Simulation summary

| Crystal | Method | Conduction-band edge of MgTe above that of Cd0.5Mg0.5Te [eV] | Valence-band edge of Cd0.5Mg0.5Te above that of MgTe [eV] | Calculated band gap of Cd0.5Mg0.5Te [eV] | Calculated band gap of MgTe [eV] |
|---|---|---|---|---|---|
| CdMgTe (Cd fraction 0.5)/magnesium telluride heterojunction, (001) orientation, at the in-plane lattice constant of MgTe | HSE06 with spin–orbit coupling | 0.544 | 0.373 | 2.085 | 3.003 |